DFT results

Compound, Symmetry, System, Functional, Result, observed
TlU2O6, #67, -, DFT (r2SCAN), density 8.35 g/cm³; energy above competing phases 37 meV/atom; cohesive energy 6.30 eV/atom, -
KRh2GeP, #62, -, r2SCAN+rVV10, calculated band gap 0.0 eV, -
L21 Cu2TiAl, -, -, DFT (PBE), shear modulus 57 GPa; Young's modulus 151 GPa, -
LiSr2Fe2N3, #15, -, DFT (r2SCAN), volume 15 Å³ per atom, -
defect chalcopyrite cadmium gallium sulfide, #82, -, hybrid DFT (HSE06), calculated band gap 3.2 eV, "band gap 3.44 eV (defect chalcopyrite, 298 K)"
KCrSn2O6, #6, -, r2SCAN+U, volume 16 Å³ per atom, -
CuFeVS4, #112, transition: Néel, r2SCAN fit to orders, mean-field Néel temperature by the fit to orders 94 K; Curie-Weiss temperature by the fit to orders -138 K; magnon bandwidth by the fit to orders 15 meV; magnon speed by the fit to orders 12.2 km/s, -
rocksalt barium monosulfide, #225, start: r²SCAN, G0W0 from r2SCAN, least direct gap by G0W0 from r2SCAN 4.01 eV; excess of the least direct gap over the band gap by G0W0 from r2SCAN 0.14 eV, "smallest direct gap 3.94 eV (NaCl structure, 2 K, at X)"
BiZrO3F3, #146, treated as non-magnetic, DFT (r2SCAN), bulk modulus 31 GPa, -
CdFe2SiN4, #31, -, DFT (r2SCAN), density 5.49 g/cm³; energy above competing phases 60 meV/atom; cohesive energy 4.66 eV/atom, -
NaCrTiO4, P21/m, -, DFT (r2SCAN), density 3.71 g/cm³; cohesive energy 5.67 eV/atom, -
Ce2FeCo3, R-3m, no spin, DFT (PBE), formation energy -0.2 eV per atom, -